First-principles data

formula	symmetry	case	method	remark	WF [eV]
hafnium oxide HfO2	-	(110)-oriented slab, ca. 11 Å thick, outermost oxygen exchanged for selenium	r²SCAN	-	3.90
palladium selenide PdSe2	-	(11-20)-oriented slab, ca. 8 Å thick, outermost palladium exchanged for tin	r²SCAN	doubtful	4.25
intermetallic PdAu	-	(100)-oriented slab, ~9 Å thick ({0001} of the parent hexagonal lattice), outermost Au replaced by Hg	HSE06	doubtful: the cells may differ in a second way, such as a distortion that only some of them made, so their differences needn't come from the stated change	4.63
intermetallic HfPtAl	P-62m	(10-10) facet, thickness t = 12.3 Å	LDA	-	4.28
intermetallic Ba2Rh	P-3m1	(11-20) facet, thickness t = 4.4 Å	HSE06	-	1.98
intermetallic LaIr2PdAl4	R-3m	(10-10) facet, thickness t = 4.9 Å	HSE06	-	3.76
titanium aluminum oxide Ti2AlO5	Cmcm	(001) facet, thickness t = 14.5 Å	optPBE-vdW	-	3.63
intermetallic ZrTiPdIn	P4mm	(110) facet, thickness t = 10.6 Å	MGGAC	-	4.14
intermetallic ReAl12	Im-3	(001) facet, thickness t = 11.2 Å	LDA	-	4.16
intermetallic La3Pd2Au3	Cmcm	(110) facet, thickness t = 7.7 Å	HSE06	-	3.12
intermetallic Co2PtNi2Al5	P4/mmm	(101) facet, thickness t = 5.5 Å	GGA-PBEsol	-	4.23
HfTiTe4	P2/m	sheet, 3 layers	r²SCAN	-	4.95